DFT results

Lu5N4 [R-3m]; HSE06+D3(BJ); density of states within about 0.2 eV of the Fermi energy 0.288 states/eV per atom
BaMnAs [P4/nmm], in the unit cell of BaMnP; PBEsol+SOC; magnetic moment 0.59 μB per atom